DFT results

We ran r2SCAN+rVV10 on K₃Pb₂CeSe₆ (C2/m) and found that its formation enthalpy is -1.3 eV per atom. When ScTi₂Ni₂ (P4/mbm) is calculated with DFT-r2SCAN (remark: metallic, and in good metals electrons carry most of the heat), the K/μ is 3.75, the P-wave velocity VP is 5.59 km/s, the S-wave velocity VS is 2.48 km/s, the average sound speed v_avg is 2.80 km/s, the Debye temperature is 336 K and the theoretical minimum κL is 0.96 W/m·K. We ran DFT-r2SCAN on Ti₅Mn₃ (P4/mmm) and found that its ε″ (interband, 0.5 eV) is 36, its ε″ (interband, 0.75 eV) is 31, its ε″ (interband, 1 eV) is 30, its ε″ (interband, 1.25 eV) is 27, its ε″ (interband, 1.5 eV) is 28 and its ε″ (interband, 2 eV) is 25. We ran DFT-r2SCAN on SrPd3Si2 (Imma) and found that its bulk modulus B is 122 GPa.